Simulation summary

According to PBEsol, Li2SmNd (Fm-3m) has a lattice parameter along the a axis of 7.654 Å, a density ρ of 4.570 g cm⁻³ and a mean nearest-neighbour distance of 3.314 Å.
According to rev-vdW-DF2, NbWS4 (P-6m2) has a cell volume per atom of 18.6 Å³/atom.